* KInTe₂ (I4/mcm): r2SCAN + SOC (remark: The undoped crystal's own electrons and holes change the coefficient by 10 μV/K or more up to 10¹⁸ per cm³ at 900 K, and the second set's often at heavier doping and lower temperature too. Those values hang on the gap, and on giving electrons and holes the same relaxation time. r2SCAN usually makes a gap too narrow. HSE06 gives these bands a gap of 1.58 eV) Seebeck coefficient at zero doping and T = 900 K -392 μV K⁻¹